Calculated properties

When CaIrO3F (space group Pca21) is calculated with r2SCAN meta-GGA, the volume is 12.3 Å³/atom. We ran r2SCAN+rVV10 on Bi<sub>2</sub>CoTe<sub>5</sub> (space group I4/mmm, no. 139) and found that its largest atomic moment is 1.87 μB, its magnetisation is 0.00 T, its size of the spin polarisation at Fermi level is 0.00 % and its lead of parallel spins over the best other order is -12 meV per magnetic atom. We ran r2SCAN meta-GGA on MnCo<sub>3</sub>(001) (space group Immm, no. 71) and found that its surface energy is 2.45 J/m2. We ran r2SCAN+U on Mn<sub>2</sub>WO<sub>6</sub> (space group P321, no. 150) and found that its volume is 10.8 Å³/atom.